Formula  Symmetry  Method  V/N [A^3/atom]
Sn3Ga16Zn5Sb24  P2, no. 3  r2SCAN  29.4